Calculated properties

When a Si atom (bonded to 2 N at 1.80 to 1.98 Å and 1 Si at 2.34 Å; 1.4 Å from the defect's centre; 4.2 Å into the amorphous Si3N4 from the interface at the Ga face (0001) of GaN) at an N vacancy (charge -1; 5.1 Å into the amorphous Si3N4 from the interface at the Ga face (0001) of GaN) in a stack of Si$_3$N$_4$ on polar-face GaN is calculated with PBEsol ΔSCF on HSE06 geometries (remark: atoms' shifts narrowly missed their lab check; one small model of the interface; includes a wider rearrangement of the stack; the frozen core made Si's shifts 12% too large in test molecules), the Si 2p ΔBE, final-state part (with defect minus without, same atom) is -0.46 eV. We ran ωB97M-V//ωB97X-D3(BJ) on the gas-phase dissociation MoCp(CO)2(NO)⁻ → MoCp(CO)2⁻ + NO (remark: not checked against measurements) and found that its D(0 K) is 2.48 eV. When H atom transfer from adsorbed CCHC to the Al-terminated Al$_3$Ta(110) surface, leaving CCC* is calculated with r²SCAN+rVV10//rev-vdW-DF2 (remark: the same calculation in rev-vdW-DF2 missed its lab check), the activation energy (E$_a$) relative to the adsorbed reactant state is 1.38 eV. We ran ωB97M(2)//PBE0-D3(BJ) on the gas-phase reaction Zr(NEt2)4 + H2O → Zr(NEt2)3(OH) + HNEt2 (remark: not checked against measurements) and found that its reaction enthalpy ΔH$_r$ at T = 298 K is -64.5 kJ/mol. We ran ωB97X-D3(BJ) on the gas-phase abstraction Pt(MeCp)(CH3)3 + OH → Pt(cyclo[C(CH2)CHCHCHCH])(CH3)3 + H2O and found that its length of the reacting C–H bond in the first reactant is 1.10 angstrom, its MBO(C–H) for the reacting bond in the first reactant is 0.95, its Pt partial charge in the first reactant (Hirshfeld scheme) is 0.49 e and its Hirshfeld (stockholder) charge on the carbon atom at the site of reaction in the first reactant is -0.11 e. We ran HSE06 on r²SCAN+rVV10 geometries on planar-constrained hexagonal h-GaN with 33.3% of the cations replaced by Sc (epitaxially strained to the (0001) plane of the wurtzite phase at -3% biaxial strain, single Ga$_{32}$Sc$_{16}$N$_{48}$ SQS) (remark: not checked against measurements) and found that its valence band offset (this phase's VBM minus the wurtzite film's, aligned on the anions) is 0.64 eV and its CBM relative to the wurtzite film's CBM (anion-aligned) is -0.57 eV. When H interstitial in a stack of amorphous SiO$_2$ between two TaN(001) electrodes with 4.0 more O per nm² (interface 1, 8.2 Å from the electrode's outermost plane, within the amorphous SiO$_2$, 8.0×10¹³ per cm²) is calculated with LAK (remark: one site in one model), the Bader charge transfer from defect to electrode, in electrons gained by the electrode is -0.63 and the Q$_{Bader}$(H) is -0.72 e. When an O atom (bonded to 1 In, 2 Ga and 1 Zn; 2.71 Å from the defect) at an O vacancy holding one H (charge -1; as H on metal; the missing O was bonded to 1 In, 1 Ga and 1 Zn; nearest metals In at 1.7 Å, Ga at 1.8 Å, Zn at 2.1 Å, Zn at 2.8 Å and Ga at 3.1 Å) in amorphous InGaZnO4 (cooled at 3 K/ps) is calculated with LAK on r²SCAN geometries (remark: such values missed their lab check; a learned potential made the glass; metals trap two of the electrons, and in HSE06 such forms are almost never as stable as charge +1), the ¹⁷O NMR quadrupolar coupling parameter C_Q is -4.53 MHz. When Ni replacing W at the peak of the γ-surface path for a 1/2[11$\bar{1}$] displacement on (112) in tungsten in Im$\bar{3}$m, no. 229 is calculated with DFT-r2SCAN, the Q$_{Bader}$(Ni), site nearest the fault plane is -0.50 e, the nearest-neighbor distance of Ni on the site nearest the fault plane is 2.553 angstrom, the Bader charge on Ni in the bulk-like region far from the fault is -0.33 e, the distance between Ni and its closest neighboring atom, far from the fault is 2.735 angstrom and the relaxation volume at a bulk-like site far from the fault plane is -3.9 Å³. When the Si$_\text{B}$ defect in zinc blende boron phosphide in F$\bar{4}$3m, no. 216 ([defect] = 1×10²⁰ cm⁻³, q = +1, ignoring scattering from mobile carriers) is calculated with HSE06 (partly with r²SCAN force constants) + T-matrix and Boltzmann transport (remark: the same calculation in r2SCAN missed its lab check on dopants that give free carriers), the defect contribution to the mean phonon scattering rate at 1.5 THz is 0.021 ns⁻¹, the defect contribution to the mean phonon scattering rate at 2 THz is 0.068 ns⁻¹, the defect contribution to the mean phonon scattering rate at 3 THz is 0.39 ns⁻¹, the defect contribution to the mean phonon scattering rate at 4 THz is 1.6 ns⁻¹, the defect contribution to the mean phonon scattering rate at 6 THz is 39 ns⁻¹ and the defect contribution to the mean phonon scattering rate at 8 THz is 100 ns⁻¹. When gaseous SnH2I (name: dihydridoiodotin) is calculated with binary-encounter-Bethe (BEB) theory on Hartree-Fock orbitals with an ωB97M-V threshold (remark: not checked against measurements), the peak electron-impact total ionization cross section (TICS) is 10.5 Å² and the electron energy E$_{max}$ at peak ionization cross section is 52 eV. When the aqueous cleavage of the Si-Si bond of SiH2(OH)-SiH2CH3 (a cluster model of carbon-doped silicon) by F⁻ (associative pathway, 3 additional explicit waters, etchant concentration 1 mol/L) is calculated with ωB97M-V/SMD//B3LYP-D4 (remark: this method missed its lab check; no saddle was found, so a constrained structure stands in for it), the Gibbs energy of activation Δ‡G for TS1 measured from the isolated reactants (formation of the Si-F bond, 25 °C) is 47.8 kJ/mol. When the ligand transfer F* + SiCl2(CH3)2 → Cl* + SiFCl(CH3)2, which hands Cl to a top Si atom (originally bonded to 3 O and 1 F) on amorphous SiO$_2$ film surface carrying 4.1 fluorine atoms per nm² (surface area of 1.45 nm² per cell) is calculated with r²SCAN+rVV10 (remark: one patch of a glass that a learned potential made), the atomic charge of the reacting F atom at the transition state from Bader analysis is -0.90 e and the atomic charge of the reacting Cl atom at the transition state from Bader analysis is -0.74 e. We ran rev-vdW-DF2 on an ordered monolayer of the alcohol C4H10O (R-OH → RO* + H*, R = butyl, H* on a surface anion) on bare monoclinic HfO2(001) (3.79 molecules per nm², 1 per cell) (remark: this kind of calculation missed its lab check; such tilts were far too large) and found that its tilt angle of the tails relative to the surface normal is 63 degrees. When interstitial Al in Cu2Al3 in P-3m1 (in an open site, not as a dumbbell, lowest such form found) is calculated with r²SCAN + dilute-defect thermodynamics with r²SCAN vibrations (remark: not checked against measurements), the log₁₀ of the thermal-equilibrium defect concentration per lattice site at 400 °C at exact stoichiometry is -8.9, the log10 c$_{eq}$ (per lattice site) at 400 °C, Al-rich by 0.2 at.% is -8.8 and the log10 c$_{eq}$ (per lattice site) at 400 °C, Cu-rich by 0.2 at.% is -8.9. When a C atom (in C3H7O2; bonded to H, 2 O and C) of reacted EtCOOH (turned into C3H7O2 (with H from the slab, on Si)) on H:Si$_{0.5}$Ge$_{0.5}$(100)-(2×1) with both atoms of every dimer singly H-terminated (areal coverage of 0.82 per square nanometer) is calculated with HSE06 ΔSCF on r²SCAN+rVV10 geometries (remark: not checked against measurements; one random arrangement of the alloy; other products may be lower), the core-level C 1s binding-energy shift (relative to C bonded to 2 O and C in gaseous EtCOOH) is -2.69 eV.